First-principles data

Crystal; Symmetry; Case; Method; Remark; Result
MgCd5Te6; P-4m2; antimony incorporated on the tellurium sublattice (site 1 of 3), 1 in 12; DD-PBE0; doubtful: the moment doesn't fit the electron count, so bands are partly filled on this k-mesh; "calculated HOMO-LUMO gap 0.000 eV; total spin moment per cell 0.500 Bohr magnetons; largest on-site spin moment 0.176 Bohr magnetons"
ordered Cd0.5Hg0.5Te; P3m1; -; r2SCAN meta-GGA; -; calculated HOMO-LUMO gap 0.190 eV
Ga4BAs4Sb; R3m; neutral vacant boron site, 40-atom cell; vdW-DF2; -; calculated HOMO-LUMO gap 0.000 eV
zinc-blende GaAs; F-43m; Mo substituting for Ga, 1 in 16; GGA-PBEsol; -; calculated HOMO-LUMO gap 0.000 eV
Ta3S5; P1; chlorine incorporated on the sulfur sublattice (site 10 of 10), 10% Cl; LDA (VWN); -; calculated HOMO-LUMO gap 0.000 eV
lutetium trihydride; P-3c1; hafnium incorporated on the lutetium sublattice, 1 in 6; WC; -; calculated HOMO-LUMO gap 0.000 eV
InGa5As4Sb2; Pmm2; Si substituting for Ga (site 3 of 5), 1 in 10; GGA-PBEsol; -; calculated HOMO-LUMO gap 0.000 eV
Pb3SnTe4; Cmmm; neutral vacant tellurium site (next to 5 Pb and 1 Sn), 32-atom cell; GGA-PBEsol; -; calculated HOMO-LUMO gap 0.068 eV
In2SnTe; I-42d; cadmium incorporated on the indium sublattice, 1 in 16; HSE06 hybrid DFT; doubtful: the moment doesn't fit the electron count, so bands are partly filled on this k-mesh; "calculated HOMO-LUMO gap 0.000 eV; total spin moment per cell 0.750 Bohr magnetons; largest on-site spin moment 0.109 Bohr magnetons"
palladium diselenide; Pbca; lutetium incorporated on the palladium sublattice, 1 in 8; r2SCAN meta-GGA; -; calculated HOMO-LUMO gap 0.000 eV
BaMnGa3; P4/mmm; -; GGA-PBEsol; -; calculated HOMO-LUMO gap 0.000 eV
ordered Cs1.5Na1.5As; R-3m; -; DFT-LDA; -; calculated HOMO-LUMO gap 0.121 eV
lanthanum stannate pyrochlore; -; praseodymium incorporated on the lanthanum sublattice, 1 in 8; HISS; -; "calculated HOMO-LUMO gap 4.833 eV; total spin moment per cell 2 Bohr magnetons; largest on-site spin moment 1.890 Bohr magnetons"
Sn6GeSi5; P3m1; neutral vacant tin site (site 5 of 6), 36-atom cell; HSE06 hybrid DFT; -; calculated HOMO-LUMO gap 0.000 eV
CsKZnSn; P21/m; -; vdW-DF2; -; calculated HOMO-LUMO gap 0.146 eV
Si8CGe7; Cm; boron incorporated on the silicon sublattice (site 6 of 6), 1 in 24; HSE06 hybrid DFT; -; calculated HOMO-LUMO gap 0.000 eV